First-principles data

[r²SCAN] Ba2VN3 (Cmce): maximum polar-mode LO frequency ωLO = 913 cm-1
[r2SCAN + SOC] LiYCu2P2 (P-3m1), holes (remark: The undoped crystal's own electrons and holes change the coefficient by 10 μV/K or more up to 10²⁰ per cm³ at 300 K, up to 10²¹ at 600 K and up to 10²¹ at 900 K, and the second set's often at heavier doping and lower temperature too. Those values, of which some even have their sign reversed, hang on the overlap, and on giving electrons and holes the same relaxation time. r2SCAN can close a real gap. HSE06 gives these bands no gap): thermopower at 600 K for a doping level of 1e+18 cm⁻³ = -13 μV K⁻¹, thermopower at 600 K for a doping level of 1e+19 cm⁻³ = -13 μV K⁻¹, thermopower at 600 K for a doping level of 1e+20 cm⁻³ = -10 μV K⁻¹, thermopower at 600 K for a doping level of 1e+21 cm⁻³ = 37 μV K⁻¹